Calculated properties

| Formula | System | Method | Remark | Result |
|---|---|---|---|---|
| a free-standing (111) film of 5 cation layers cut from polar orthorhombic (Pca21) HfO2 | polar axis c, 1×2 cell, with 3 × (OH⁻ added on the positive face and H⁺ added on the negative face) per 90 Å² cell | one-shot HSE06 on r2SCAN+rVV10 orbitals and geometries | not checked against measurements; sensitive to the arrangement of H; the k-mesh can miss a band edge | electron affinity (polarization's positive face) 1.95 eV |
| 6-cation-layer unsupported (101) slab of anatase TiO2 (space group I41/amd) | 2×1 cell, bare, 1 Al_Ti + 1 H_i per 39 Å² cell, dopants in the outermost cation layer | one-shot HSE06 on r2SCAN+rVV10 orbitals and geometries | not checked against measurements; one-shot gaps come out too wide in this compound; the k-mesh can miss a band edge | electron affinity (face near the dopants) 3.70 eV; electron affinity (far face) 4.27 eV; calculated band gap (counting any surface states) 4.13 eV |
| a free-standing (110) film of 6 cation layers cut from rutile (P42/mnm) TiO2 | 2×1 cell, bare, doped with 1 La for Ti and 1 interstitial H per 38 Å² cell, dopants in the middle layers | one-shot HSE06 on r2SCAN+rVV10 orbitals and geometries | not checked against measurements; one-shot gaps come out too wide in this compound; the k-mesh can miss a band edge | electron affinity (face with the higher vacuum level) 5.83 eV; electron affinity (face with the lower vacuum level) 4.04 eV; calculated band gap (counting any surface states) 2.64 eV |
| a free-standing (110) film of 6 cation layers cut from rutile (P42/mnm) TiO2 | 2×1 cell, bare, doped with 2 Lu for Ti and 1 O vacancy per 38 Å² cell, dopants in the second cation layer | one-shot HSE06 on r2SCAN+rVV10 orbitals and geometries | not checked against measurements; one-shot gaps come out too wide in this compound; the k-mesh can miss a band edge; 4f levels left out | electron affinity (face near the dopants) 4.60 eV; electron affinity (far face) 4.33 eV; calculated band gap (counting any surface states) 4.02 eV |
| unsupported (111) nanosheet comprising 2 cationic layers of orthorhombic Pca21-Hf0.5Zr0.5O2 | [001] polar axis, Hf and Zr on alternating atomic planes, adsorption of 4 H2O per face plus transfer of 1 H⁺ from the positive to the negative face in each 45 Å² cell | HSE06 on r2SCAN+rVV10 geometries | not checked against measurements; some molecules are loosely bound and turn easily; sensitive to the arrangement of H; the k-mesh can miss a band edge | electron affinity (polarization's positive face) 1.40 eV |
| a free-standing (0001) film of 4 cation layers cut from hexagonal (P-3m1) La2O3 | indexed on a 3.9 × 3.9 × 6.1 Å cell, at -2% biaxial strain, bare | r2SCAN+rVV10 | not checked against measurements; the k-mesh can miss a band edge | electron affinity (from the bulk band edge, mean of both faces) 1.70 eV |
| substrate-free HfO2 film 6 cation layers thick, cut parallel to the (-111) plane of the monoclinic P21/c crystal | adsorbate-free, 2 Lu substituted for Hf and 1 O removed per 44 Å² cell, Lu one cation layer below the outermost | one-shot HSE06 on r2SCAN+rVV10 orbitals and geometries | not checked against measurements; includes a move of the O vacancy to the surface; the k-mesh can miss a band edge; 4f levels left out | electron affinity (face near the dopants) 1.65 eV; electron affinity (far face) 2.45 eV |
| 6-cation-layer unsupported (101) slab of anatase TiO2 (space group I41/amd) | dopants in the surface cation layer: 1 Ce for Ti in a bare 2×1 cell of 39 Å² | one-shot HSE06 on r2SCAN+rVV10 orbitals and geometries | not checked against measurements; one-shot gaps come out too wide in this compound; the k-mesh can miss a band edge | electron affinity (face near the dopants) 2.73 eV; electron affinity (far face) 4.20 eV; calculated band gap (counting any surface states) 4.17 eV |
| unsupported (010) nanosheet comprising 6 cationic layers of orthorhombic Pca21-ZrO2 | polar axis ∥ c, double-sided HF adsorption at 2 per 27 Å² per face | r2SCAN+rVV10 | not checked against measurements; sensitive to the arrangement of H; the k-mesh can miss a band edge | electron affinity (from the bulk band edge, mean of both faces) 3.53 eV |
| free-standing rutile (P42/mnm) TiO2(101) slab with 6 cation layers | 2×1 supercell (50 Å²), on top and bottom faces alike 1 sets each of 3 O replaced by 2 N | r2SCAN+rVV10 | not checked against measurements; the k-mesh can miss a band edge | electron affinity (from the bulk band edge, mean of both faces) 5.20 eV |
| isolated AlN(110) slab of 10 cation planes built from the B1 (Fm-3m) phase | (2×2) surface cell of 46 Å², 2 HF adsorbed per side | one-shot HSE06 on r2SCAN+rVV10 orbitals and geometries | not checked against measurements; sensitive to the arrangement of H; the k-mesh can miss a band edge | electron affinity (from the bulk band edge, mean of both faces) -0.17 eV |
| free-standing rutile (P42/mnm) SnO2(101) slab with 2 cation layers | adsorbate-free | one-shot HSE06 on r2SCAN+rVV10 orbitals and geometries | not checked against measurements; the k-mesh can miss a band edge | electron affinity (from the bulk band edge, mean of both faces) 5.92 eV |